Calculated properties

B20 AlPt (P2_13), under 2.5 GPa pressure by MEAM (force field) → average volume per atom 14.3 Å3/atom
Ag-Cu-Ti compound AgCuTi (P3m1) by r²SCAN → lowest optical-branch frequency at the BZ center (negative for an imaginary mode) 71.84 1/cm
AlB3N4 (P-4m2), -0.75% (100) biaxial strain by GGA-PBEsol → calculated minimum direct band gap 3.228 eV
rubidium lithium selenide RbLiSe (P4/nmm) by PET-OMAD-S (machine-learned potential) → bulk modulus B0 23 GPa
Bi2O2S (P-3m1) by PET-OMat-S+D3(BJ) (machine-learned potential) → average volume per atom 18.3 Å3/atom
L10 NiCu (P4/mmm) by GGA-PBEsol → average volume per atom 10.7 Å3/atom
ordered Sc0.5In0.5N (P3m1) by PET-OMAD-S (machine-learned potential) (remark: without LO-TO splitting) → top zone-centre optical mode 574 1/cm
half-Heusler HfNiSi by GGA-PBEsol → average volume per atom 15.6 Å3/atom